DFT results

Calculations on the (100) surface of YZr3N4 [Pm-3m] with DFT-LDA yield an E<sub>surf</sub> of 1.6 J/m^2.
Calculations on a (10-10)-oriented surface of V<sub>2</sub>Ti<sub>3</sub>As<sub>3</sub> [P6<sub>3</sub>/mcm, No. 193] with r2SCAN+rVV10 yield an E<sub>surf</sub> of 1.6 J/m^2.